Relaxed structures from a DFT study of Ge on Ga's site next to In on Ga's site in GaN (P63mc)

They can include metastable forms, forms that only their symmetry keeps from distorting, and reference structures, such as a clean host or a free molecule. Many lattices were held, and may come from another functional. Learned potentials proposed many of the starting structures, and made any amorphous part.

A supercell with the defect (76 Ga, 1 Ge, 1 In and 78 N atoms, charge +1), relaxed in r2SCAN:
156
Lattice="11.1438 -2.7574 5.1846 -1.592 -8.2721 10.3692 6.3679 -5.5148 -10.3692" pbc="T T T"
N 7.956 -6.431 -8.416
Ga 6.37 -7.36 -7.768
N 6.374 -7.353 -5.818
N 12.745 -7.358 -5.826
N 9.557 -7.349 -5.831
N 4.781 -4.589 -5.839
Ga 6.372 -9.19 -5.174
Ga 4.778 -6.43 -5.193
Ga 7.967 -6.428 -5.194
Ga 11.146 -6.434 -5.184
N 6.365 -9.191 -3.199
N 9.565 -9.185 -3.246
N 12.741 -9.19 -3.233
N 15.924 -9.195 -3.23
N 4.765 -6.421 -3.247
N 7.972 -6.423 -3.248
N 11.147 -6.433 -3.232
N 3.18 -3.672 -3.235
N 6.368 -3.68 -3.226
Ga 4.752 -10.128 -2.642
Ga 7.991 -10.123 -2.624
Ga 11.151 -10.107 -2.592
Ga 14.325 -10.114 -2.589
Ga 9.552 -7.351 -2.597
Ga 12.731 -7.355 -2.591
Ga 15.897 -7.366 -2.593
Ga 6.367 -7.315 -2.626
Ga 4.77 -4.587 -2.592
Ga 7.963 -4.591 -2.588
N 4.651 -10.241 -0.669
N 8.089 -10.183 -0.692
N 6.363 -7.2 -0.694
N 6.308 -12.833 -0.621
N 11.176 -10.113 -0.641
N 14.337 -10.109 -0.642
N 3.196 -7.367 -0.639
N 9.55 -7.353 -0.64
N 12.74 -7.352 -0.64
N 4.759 -4.561 -0.64
N 7.972 -4.568 -0.638
N 11.145 -4.595 -0.635
N 3.172 -1.818 -0.639
Ge 4.746 -11.978 -0.007
Ga 7.994 -11.964 0.007
Ga 11.147 -11.951 -0.004
Ga 14.325 -11.946 -0.008
In 6.383 -9.176 -0.006
Ga 9.599 -9.194 -0.001
Ga 12.752 -9.189 0.003
Ga 4.76 -6.389 0.001
Ga 7.977 -6.395 0
Ga 11.146 -6.435 -0.001
Ga 14.327 -6.431 -0.001
Ga 3.171 -3.661 0.004
Ga 6.369 -3.672 -0.001
Ga 1.581 -0.936 0.01
N 4.77 -11.949 1.883
N 11.138 -11.948 1.949
N 14.318 -11.946 1.949
N 9.553 -14.708 1.953
N 7.957 -11.946 1.952
N 3.18 -9.196 1.953
N 9.552 -9.193 1.954
N 12.738 -9.191 1.956
N 1.595 -6.435 1.953
N 4.777 -6.433 1.953
N 7.958 -6.435 1.954
N 11.142 -6.436 1.953
N 3.179 -3.674 1.955
N 6.367 -3.678 1.952
N 9.552 -3.677 1.96
N 6.367 -9.192 2.101
Ga 6.381 -12.874 2.59
Ga 9.554 -12.871 2.593
Ga 12.725 -12.865 2.587
Ga 4.757 -10.1 2.626
Ga 7.98 -10.116 2.633
Ga 11.147 -10.11 2.594
Ga 14.33 -10.107 2.587
Ga 9.551 -7.354 2.594
Ga 12.736 -7.353 2.591
Ga 3.185 -7.35 2.594
Ga 6.367 -7.328 2.631
Ga 1.591 -4.596 2.597
Ga 4.773 -4.592 2.591
Ga 7.956 -4.596 2.591
Ga 11.142 -4.602 2.59
Ga 3.188 -1.839 2.591
Ga 6.366 -1.843 2.589
N 6.36 -12.859 4.53
N 9.542 -12.87 4.543
N 12.705 -12.872 4.541
N 1.591 -10.108 4.547
N 11.146 -10.109 4.547
N 3.189 -7.356 4.545
N 9.55 -7.352 4.548
N 12.737 -7.355 4.545
N 4.778 -4.595 4.542
N 7.962 -4.592 4.546
N 11.143 -4.6 4.545
N 14.36 -15.625 4.563
N 4.767 -10.122 4.559
N 7.971 -10.114 4.573
N 6.368 -7.341 4.573
N 1.593 -4.596 4.553
Ga 12.715 -14.697 5.19
Ga 4.774 -11.954 5.199
Ga 7.957 -11.952 5.193
Ga 14.27 -11.952 5.193
Ga 11.122 -11.944 5.187
Ga 3.18 -9.191 5.193
Ga 6.369 -9.19 5.184
Ga 9.558 -9.188 5.198
Ga 12.738 -9.192 5.184
Ga 1.594 -6.44 5.177
Ga 4.772 -6.43 5.195
Ga 7.963 -6.434 5.197
Ga 11.145 -6.446 5.187
Ga 3.19 -3.672 5.175
Ga 6.366 -3.681 5.187
Ga 9.551 -3.712 5.194
N 12.736 -14.704 7.135
N 7.96 -11.949 7.14
N 11.141 -11.949 7.137
N 3.184 -9.195 7.141
N 6.366 -9.192 7.137
N 9.556 -9.187 7.147
N 1.589 -6.449 7.132
N 4.772 -6.432 7.145
N 7.963 -6.434 7.146
N 11.145 -6.434 7.14
Ga 9.549 -12.868 7.78
Ga 12.725 -12.865 7.784
Ga 1.592 -10.109 7.776
Ga 4.778 -10.111 7.778
Ga 7.959 -10.108 7.773
Ga 11.146 -10.111 7.775
Ga -0.006 -7.352 7.75
Ga 3.187 -7.359 7.776
Ga 6.367 -7.355 7.776
Ga 9.554 -7.35 7.783
N 4.779 -10.11 9.731
N 7.962 -10.104 9.728
N 11.147 -10.114 9.728
N 3.186 -7.376 9.729
N 6.368 -7.355 9.73
N 9.557 -7.347 9.739
Ga 9.555 -9.193 10.347
Ga 7.968 -11.937 10.368
Ga 11.143 -11.95 10.371
Ga 3.19 -9.202 10.372
Ga 6.369 -9.19 10.367
N 11.141 -11.947 12.33
N 6.37 -9.193 12.329
N 9.548 -9.204 12.305
Ga 7.958 -10.114 12.935
